{"formula": "Ti3NbN4", "sg": "P4/mmm", "case": "C_{i}^0 center, 32 atoms/cell", "xc": "PBEsol", "density of states within about 0.4 eV of the Fermi level [states/eV per atom]": 0.409}
{"formula": "Al2O3", "sg": "R3m", "case": "(11-20) surface, 4.5 Å thick film", "xc": "HSE06@PBE", "calculated band gap [eV]": 4.7, "measured": "bulk Al2O3 (α, R-3c): band gap 8.8 eV (direct)"}
{"formula": "In3AsSb2", "sg": "Imm2", "case": "(010) surface, 6.9 Å thick film", "xc": "PBE", "surface energy [J/m²]": 0.4}
{"formula": "VBr3", "case": "freestanding sheet", "xc": "HSE06", "largest spin moment on one atom [μB]": 1.955}
{"formula": "anatase-type ZrO2", "case": "(100) surface, 10.1 Å thick film", "xc": "PBE", "mean distance to the nearest neighbour [Å]": 2.029, "distance between the film's outermost nuclei [Å]": 8.564, "shortest distance between two atoms [Å]": 1.954}
{"formula": "TaNbAsP", "sg": "Imm2", "xc": "PBEsol", "volume [Å³ per atom]": 16}
{"formula": "ordered MgS0.5Se0.5", "sg": "C2/m", "case": "P_{S} center, -2.4% equibiaxial strain in (11-20) ∥ cubic {110}, replacing 1 in every 9", "xc": "HSEsol", "calculated widest gap near the Fermi level [eV]": 1.709, "calculated gap between filled and empty levels [eV]": 0.706, "net spin moment of the cell [μB]": 1, "largest spin moment on one atom [μB]": 0.353}
{"formula": "Ru3NiPt2Al6", "sg": "Cmmm", "case": "(010) surface, 19.2 Å film", "xc": "MACE-MPA-0 (machine-learned potential)", "surface energy [J/m²]": 1.6}
{"formula": "ordered In0.4Ga0.4Al0.2P0.8As0.2", "sg": "Cm", "xc": "PET-OMat-S+D3(BJ) (machine-learned potential)", "shear modulus (Hill average) [GPa]": 38.56, "Young's modulus (Hill average) [GPa]": 98.17, "highest zone-centre vibration of the computed cell [cm⁻¹]": 431.9, "energy of mixing from Ga4AlP4As and In4AlP4As in the Cm structure [meV/atom]": 11.29, "Poisson's ratio (Hill average)": 0.273, "Vickers hardness (empirical estimate) [GPa]": 5.823}
{"formula": "ordered In0.25Ga0.75As", "sg": "Cm", "case": "(010) surface, 4.1 Å thick film", "xc": "PBE", "surface energy [J/m²]": 0.4}
{"formula": "ScInGaN3", "sg": "P3m1", "case": "Ga_{i}^0 center, 24-site supercell, all Δμ = 0 relative to the elemental phases", "xc": "r2SCAN", "remark": "doubtful: it includes the strain energy of another functional's geometry", "defect formation energy [eV]": 5.0}
{"formula": "GeC5", "sg": "P3m1", "case": "(11-20) surface, 8.3 Å thick film", "xc": "r2SCAN", "surface energy [J/m²]": 0.8}